Calculated properties

HSE predicts that Mo₃S₅Te (space group P3m1, No. 156) has a theoretical band gap of 0.00 eV.

GGA-PBEsol gives ZrV₂S₄ (space group Cm, No. 8) (lattice parameters set to ZrV₂Se₄ values) a density of states within about 0.2 eV of the Fermi level of 0.501 states/eV per atom, a spin polarisation near the Fermi level of 1.96 % and a largest spin moment on one atom of 2.018 μB.

PET-OMat-S (machine-learned potential) predicts that Ge₆Si₃C (space group I4̄m2, No. 119) has an elastic constant C44 of 64.33 GPa, a Poisson's ratio (Hill average) of 0.220, a Vickers hardness (empirical estimate) of 7.967 GPa, a longitudinal speed of sound in a polycrystal of 5.785 km/s, a transverse speed of sound in a polycrystal of 3.467 km/s and an elastic Debye temperature of 419.8 K.

GGA-PBEsol predicts that RbCrVCl6 (space group P312) has a magnetic moment of 0.67 μB per atom.

TM predicts that HfTi₂Te₆ (space group P3̄1m, No. 162) (under biaxial strain of -2.4% in the (0001) plane) has a theoretical band gap of 0.00 eV.

HSE gives Ti₂NbCo₈Al (space group Fmmm, No. 69) (under biaxial strain of +1% in the (001) plane) a density of states within about 0.4 eV of the Fermi level of 0.411 states/eV per atom.

GGA-PBEsol gives FeMg₅Cd (space group Ama2, No. 40) (remark: not the ground state) a volume of 19.9 Å³ per atom.

LDA predicts that ZnAl₂SnN₄ (space group Pm, No. 6) (under biaxial strain of +2% in the (001) plane) has a volume of 12.0 Å³ per atom.